N3≡Si• dangling bond near the Si3N4/GaN(1-100) interface, 5.0 Å into the amorphous Si3N4 from interface 2, total charge 0, reaction: Si• + H2 → Si-H + H | RPBE (remark: one path at one site in one model; the released atom ends up bonded, not free; an end point may not be fully relaxed; the bonds that change differ from those named; not checked against measurements) | energy of the initial state relative to the neutral dangling bond alone and H2 in the gas 1.02 eV | reaction energy from separated reactants to separated products 1.10 eV
•Si≡C_3 centre near the polar-face 4H-SiC/SiO2 interface, 0.8 Å into the 4H-SiC from interface 1, the Si face, (0001), of 4H-SiC against SiO2, total charge 0, reaction: Si• + H2 → Si-H + H | RPBE (remark: one path at one site in one model; the released atom ends up bonded, not free; the same calculation in HSE06 missed its lab check) | energy of the initial state relative to the neutral dangling bond alone and H2 in the gas 0.34 eV | energy of the transition state relative to the neutral dangling bond alone and H2 in the gas 1.22 eV | energy of the final state relative to the neutral dangling bond alone and H2 in the gas -0.45 eV | reaction energy from separated reactants to separated products 1.21 eV